When SnGeSb3O10 (C2) is calculated with r2SCAN, the density is 6.270 g/cm³, the mean distance to the nearest neighbour is 1.980 Å, the lattice constant a is 5.360 Å, the lattice constant b is 14.21 Å, the lattice constant c is 5.009 Å and the β of the conventional cell is 95.94 °.
We ran r2SCAN on BaCu$_{2}$P$_{4}$ (Fddd, No. 70) and found that its density is 4.383 g/cm³, its mean distance to the nearest neighbour is 2.358 Å, its lattice constant a is 6.283 Å, its lattice constant b is 8.504 Å, its lattice constant c is 22.03 Å and its mean distance from Cu to its 2 nearest neighbours is 2.225 Å.
When MnCrAl$_{2}$B$_{2}$ (C2/m, No. 12) is calculated with PBEsol, the density is 4.555 g/cm³, the mean distance to the nearest neighbour is 2.057 Å, the lattice constant a is 5.642 Å, the lattice constant b is 5.655 Å, the lattice constant c is 8.466 Å and the β of the conventional cell is 99.82 °.
When Sn3SiGe (Imma) is calculated with r2SCAN, the density is 5.174 g/cm³, the mean distance to the nearest neighbour is 2.620 Å, the lattice constant a is 4.330 Å, the lattice constant b is 4.364 Å, the lattice constant c is 31.04 Å and the mean distance from Si to its 4 nearest neighbours is 2.571 Å.